Computed values

a-Ga2O3, O atom (bonded to 3 Ga; 2.48 Å from the defect) at an O vacancy (charge +2; the missing O was bonded to 4 Ga; nearest metals Ga at 2.1 Å, Ga at 2.1 Å, Ga at 2.3 Å, Ga at 2.4 Å and Ga at 3.1 Å) | r²SCAN (remark: such values missed their lab check; a learned potential made the glass) | C_Q(¹⁷O): 6.90 MHz | ηQ: 0.16
HCOOH(ads) → HCOO(ads) + H(ads) on Ru(0001) at an O precoverage of 9.8 nm⁻², slab cell with a surface area of 1.02 nm² | optB88-vdW//rev-vdW-DF2 (remark: not checked against measurements) | reaction energy E_rxn, non-interacting separate adsorbates: -0.31 eV
solid Sr(C14H23)2(thf) (C14H23 has SMILES CC(C)c1cc(C(C)C)c(C(C)C)[cH-]1), molecular solid crystallizing in C2/c, primitive cell containing 2 formula units | r²SCAN-D4//rev-vdW-DF2 (remark: the same calculation in rev-vdW-DF2 missed its lab check on differences between like compounds; melting and decomposition are ignored; this method overstates metal-organics' vapor pressures, on average over tenfold) | log10 of the vapor pressure in Pa at 25 °C: -7.0 | log10 of the vapor pressure in Pa at 200 °C: 2.9 | log10 of the vapor pressure in Pa at 250 °C: 4.5 | log10 of the vapor pressure in Pa at 300 °C: 5.8 | solid–vapour equilibrium temperature at 1 Torr: 452 K
(111)-oriented SrTiO3/BaZrO3 perovskite superlattice, alternating slabs of 1 and 1 cation planes, no applied stress, I-4, pseudocubic basis (a ≤ b ≤ c), constant-strain value for one domain at 0 K | r²SCAN+rVV10 with PBEsol's Born charges and ε∞ (remark: this method missed its lab check; its symmetry isn't settled; omits the quantum motion that keeps real SrTiO3 non-polar) | dielectric constant perpendicular to the layers from a finite difference between ±1 MV/cm: 95.0 | polarization induced by 1 MV/cm normal to the layers, in the stiffer sense: 8.28 μC cm⁻² | energy density stored under 1 MV/cm along the superlattice normal, stiffer sense: 3.95 J/cm³ | polarization induced by 1 MV/cm normal to the layers, in the softer sense: 8.36 μC cm⁻² | electrostatic energy density at a field of 1 MV/cm normal to the layers (softer sense): 4.03 J/cm³
monoclinic HfO2 [P21/c], v_Hf–v_O center, O site surrounded by 3 Hf atoms averaging 2.08 Å away, m_tot(q = -2) = 0 μB, m_tot(q = -3) = 1 μB, q = -2 not in its ground-state configuration | r²SCAN (remark: such values missed their lab check) | lattice relaxation energy in charge state -2, starting from the relaxed structure of charge state -3: 1.15 eV | Huang-Rhys parameter for charge state -2, from the relaxed geometry of charge state -3: 38 | effective vibrational energy ħΩ of the charge -2 state along the -2/-3 configuration coordinate: 25 meV | lattice relaxation energy in charge state -3, starting from the relaxed structure of charge state -2: 1.03 eV | Huang-Rhys parameter for charge state -3, from the relaxed geometry of charge state -2: 35 | effective vibrational energy ħΩ of the charge -3 state along the -2/-3 configuration coordinate: 24 meV
zinc blende InP, Mg_In–P_In center, charge -1, C1 symmetry, local vibrational mode: the 3rd highest of 14 found about its light atoms | r²SCAN (remark: further local modes may be missing) | ²⁴Mg → ²⁶Mg isotope shift of the harmonic frequency (defect Mg atom substituted): -6.0 cm⁻¹
Si3N4 [P63/m], cleavage along a (10-10) plane decorated with H interstitials, structure type: β-Si3N4, 4.53 H/nm² = 1 per in-plane primitive cell, net cell charge: 0, interlayer distance at cut: 1.24 Å, termination: Si on both sides | r²SCAN (remark: not checked against measurements; may depend on the slab's thickness) | relaxed ΔW_sep per H atom (bulk-to-surface E_seg, negative if embrittling): -3.50 eV | relative change in relaxed W_sep vs. the pure crystal: -51.6 % | ideal work of separation to form two relaxed surfaces: 2.38 J/m2
reaction Al(CH3)* → Al* + CH3* on Al/Rh-terminated RhAl(110) precovered with 5.9 Al(CH3) per nm², slab cell with a surface area of 1.01 nm² | optB88-vdW//rev-vdW-DF2 (remark: the same calculation in rev-vdW-DF2 missed its lab check on clean surfaces' barriers; the barrier may be too high, as the path starts above the reactants' lowest state; the saddle has no imaginary mode on a rigid slab) | Ea from the adsorbed reactant: 1.89 eV | change in apparent activation energy relative to the clean surface, both measured from the gas phase: 1.37 eV
Ti_Al near the a-Al2O3/a-InGa3Zn2O8 interface, layer: amorphous InGa3Zn2O8, distance from interface 1: 0.0 Å, bonded atoms: 5 O | HSE (remark: one site in one model; one charge is only metastable; the glass itself may hold the carrier) | trap energy ET − EV for the +1/0 transition, with respect to the a-InGa3Zn2O8 valence band: 3.73 eV | thermodynamic transition level (+1/0), energy below the conduction band minimum of amorphous InGa3Zn2O8: -0.87 eV | trap energy ET − EV for the +1/0 transition, with respect to the a-Al2O3 valence band: 3.47 eV | thermodynamic transition level (+1/0), energy below the conduction band minimum of amorphous Al2O3: 1.97 eV
isolated Co adatom on Re(0001) at an A step (square microfacet) | GGA-PBEsol (remark: the same calculation in r2SCAN+rVV10 missed its lab check on metal adatoms; functionals disagree on its spin) | E_ads(step foot) relative to the gas-phase atom (negative = exothermic): -6.068 eV
antiferroelectric PbZrO3, point defect Mn_Zr, best-case growth conditions for incorporation, μ_Mn = -4.33 eV and μ_Zr = -9.04 eV with the elemental standard states as zero | r²SCAN with HSE06 band edges (remark: not checked against measurements) | formation energy with the Fermi level at midgap: 0.68 eV
wurtzite AlN [P63mc], point defect Au_Al, defect charge +2, total spin 1, approximate point group C3v | HSE | total spin population on the Al atoms: 0.04 electrons | total spin population on the Au atoms: 0.41 electrons | total spin population on the N atoms: 1.55 electrons
amorphous indium gallium zinc oxide with an atomic ratio of In:Ga:Zn = 10:1:1, Ga atom (bonded to 6 O; to 5 O without the defect; 2.84 Å from the defect) at interstitial H (charge -1; as a hydroxyl; nearest metals In at 2.5 Å, In at 2.7 Å, In at 2.8 Å, Ga at 2.8 Å and Ga at 2.9 Å) | r²SCAN (remark: not checked against measurements; a learned potential made the glass; it may ionize in a larger cell; metals trap two of the electrons, and in HSE06 such forms are almost never as stable as charge +1; without the cell's charged background, about 0.2 eV higher per unit of positive charge; with the core hole its sign may differ) | initial-state Ga 1s core-level binding energy shift relative to the Ga average in the defect-free film: -0.36 eV | initial-state chemical shift of the Ga 1s XPS binding energy from the same atom's defect-free value: -0.25 eV
amorphous In-Zn oxide (In:Zn = 1:5), Zn atom (neighbours O at 1.91, 1.94, 1.98 and 2.00 Å; nearest metal Zn at 2.87 Å; 5.08 Å from the defect) at an O vacancy with one H 2.0 Å away (charge 0; as H on metal; the missing O was bonded to 4 Zn; the metals nearest to the vacant site are Zn at 1.9 Å, Zn at 1.9 Å, Zn at 2.3 Å, Zn at 2.4 Å and Zn at 3.4 Å) | LAK on r²SCAN geometries (remark: a learned potential made the glass; it may ionize in a larger cell; this form is never the stable one in HSE06) | local s spin magnetization inside the PAW sphere: 0.005 electrons | p-projected spin density integrated over the atomic PAW sphere: 0.005 electrons | d-projected spin population within the atomic PAW sphere: 0.003 electrons
alpha-Ge, As_Ge–C_Ge center, total magnetization (μB): 1 for q = 0, 0 for q = -1 | HISS (remark: the pair isn't bound at some charges; such values missed their lab check) | vertical photoionisation energy for electron release from charge state -1: 0.36 eV | vertical emission energy for radiative hole capture at charge state -1: 0.70 eV | vertical absorption energy for exciting a valence band electron to the defect at charge 0: 1.02 eV
NF3 adsorbed on bare GaN(10-10), coverage 1.01 per nm², intact | r²SCAN+rVV10 (remark: not checked against measurements; at best metastable, as a reacted form is lower in r2SCAN+rVV10) | energy of adsorption, negative when adsorption is favorable: -0.41 eV